{"formula": "near-interface oxygen vacancy in the Al2O3/In-terminated InP(001) stack", "case": "0.1 Å into the amorphous Al2O3 from interface 1, the upper cation-terminated (001) face of InP against Al2O3", "xc": "HISS", "remark": "one site in one model; a metastable level in HSE06; includes a wider rearrangement of the stack; a lower structure may be missing; the same calculation in HSE06 missed its lab check", "+2/+1 trap level above the InP valence band edge [eV]": 0.77}